DFT results

Calculations on ordered HgS0.75Se0.25 (P3m1) with r2SCAN yield a compression modulus of 56 GPa.

Calculations on Mg3Bi (Pm-3m) with LDA yield a compression modulus of 48 GPa.

Calculations on GeSi6C7 (R3m) with SevenNet-0+D3(BJ) (machine-learned potential) yield a compression modulus of 217 GPa.

Calculations on Ga2AlSb3 (Imm2) with PBE yield a compression modulus of 46 GPa.

Calculations on Ac (Fm-3m) with r2SCAN yield a compression modulus of 22 GPa.

With LDA, we obtain for rock salt hafnium monocarbide a compression modulus of 269 GPa. Measurements on it find a bulk modulus of 242 GPa (B1 NaCl, 298 K).

Calculations on Ba2SbF (P4/mmm) with SevenNet-0 (machine-learned potential) yield a compression modulus of 30 GPa.

Calculations on Lu2RuFeSi2 (P-4m2) with PET-OMat-S (machine-learned potential) yield a compression modulus of 104 GPa.

Calculations on FeCo2Pt (P2/m) with SevenNet-l3i5 (machine-learned potential) yield a compression modulus of 218 GPa.

Calculations on SnWO5 (Pm) with PET-OMat-S (machine-learned potential) yield a compression modulus of 118 GPa.

With PBEsol, we obtain for ordered Cd0.5Zn0.5S (P3m1) a compression modulus of 68 GPa.

Calculations on W3MoSe6Te2 (Pmm2) with PBE+D3(BJ) yield a compression modulus of 55 GPa.